Simulation summary

Calculations on VPd5Te (P4/mmm) with PBEsol yield a ΔEf of -0.23 eV per atom. With r2SCAN, we obtain for Co3N2 (I4/mmm) (remark: doubtful: it includes the strain energy of another functional's geometry) a ΔEf of 0.28 eV per atom. With r2SCAN, we obtain for chromium diarsenide (Cmc21) a ΔEf of 0.00 eV per atom. With BEEF-vdW, we obtain for PtAl4Ga (P4/mmm) a ΔEf of -0.42 eV per atom. Calculations on Y2Pt4PbGa (P312) with PBEsol yield a ΔEf of -0.91 eV per atom. Calculations on Pd3TaTeSe7 (Pm) with r2SCAN+D3(BJ) yield a ΔEf of -0.44 eV per atom. With PET-OMat-S (machine-learned potential), we obtain for InGa3Al4N8 (R3m) a ΔEf of -0.86 eV per atom. With MACE-MPA-0 (machine-learned potential), we obtain for Co2Pd2Ni3 (Cm) a ΔEf of 0.05 eV per atom. With r2SCAN, we obtain for Ti6W5Ru (Immm) a ΔEf of -0.04 eV per atom. With PET-MAD-S 1.6 (machine-learned potential), we obtain for Sc2GaAl3 (R-3m) a ΔEf of -0.56 eV per atom. Calculations on C10H8Br2Cl2Sb2Pt (P-1) with r2SCAN+D3(BJ) yield a ΔEf of 0.01 eV per atom. With PBEsol, we obtain for Fe6GaTl (P4/mmm) a ΔEf of 0.13 eV per atom. Calculations on LaLuAl2O6 (P4/mmm) with SevenNet-l3i5 (machine-learned potential) yield a ΔEf of -3.22 eV per atom. Calculations on Ca3Y3As2PS3 (Cm) with PET-MAD-S 1.6 (machine-learned potential) yield a ΔEf of -2.08 eV per atom. Calculations on Y2CAt2 (P-3m1) with r2SCAN+D3(BJ) yield a ΔEf of -1.21 eV per atom. Calculations on CuAgCdSiSe2Te2 (Aem2) with r2SCAN yield a ΔEf of -0.32 eV per atom.